Calculations on O3-NaTiO$_{2}$ with r²SCAN yield an average interband ε$_{2}$ from 800 to 2500 nm of 3.0, a volume-normalized absorption cross-section of a small spherical particle in water, averaged over λ = 700–1350 nm of 28.9 μm² per μm³ and a volume-normalized absorption cross-section of a small spherical particle in water, averaged over λ = 400–700 nm of 2.8 μm² per μm³.
With r²SCAN, we obtain for La$_{2}$Ni$_{2}$Cd$_{3}$ (space group Cmmm, No. 65) a G-modulus of 9 GPa and a modulus of elasticity of 27 GPa.
With r²SCAN+rVV10, we obtain for ZrSeS$_{2}$ (space group P2$_{1}$/m, No. 11) a volumetric mass density of 4.37 g cm⁻³, an energy above the convex hull of competing phases of 54 meV per atom and an atomisation energy per atom of 5.04 eV per atom.
Calculations on inverse spinel MgGa$_{2}$O$_{4}$ (space group Imma, No. 74) with r²SCAN yield a G-modulus of 101 GPa and a modulus of elasticity of 259 GPa.
With HSE, we obtain for Hg$_{2}$Cd$_{2}$TeSe$_{3}$ (space group C2, No. 5) a calculated E$_{g}$ of 0.65 eV.
With r²SCAN, we obtain for La$_{2}$Ni$_{5}$Cu$_{12}$ (space group R$\bar{3}$m, No. 166) a spectral width of the hyperbolic region of 0.00 eV, a C* value in CIELAB colour space of 1, a lightness in CIE L*a*b* colour space of 82.6, a color coordinate a* of 0.00, a b* of 1 and a minimum principal-axis plasma energy ħω_p,min of 2.95 eV.
Calculations on YBiO$_{4}$ (space group P2/c, No. 13) with r²SCAN yield a formation enthalpy of -2.21 eV per atom.
With r²SCANh, we obtain for SrThN$_{2}$ (space group R$\bar{3}$m, No. 166) a static k value of 54.8.
With r²SCAN+rVV10, we obtain for CaY$_{3}$Pt$_{2}$ (space group Pmc2$_{1}$, No. 26) a G-modulus of 22 GPa and a modulus of elasticity of 60 GPa.
Calculations on the (001) surface of MnPd4 (space group I4/m) with r²SCAN yield a work function Φ of 4.74 eV.
With a learned potential, in random cells that it relaxed and DFT didn't, we obtain for AgMg$_{2}$InS$_{4}$ (space group Cm, No. 8) (pair: In Mg) an ordering energy ΔE$_{ord}$ from a machine-learned interatomic potential, in cells optimised with that potential and not with DFT of 31 meV per atom.
With r²SCAN+U, we obtain for SrMgCrF$_{7}$ (space group P2$_{1}$/c, No. 14) a formation enthalpy of -3.65 eV per atom.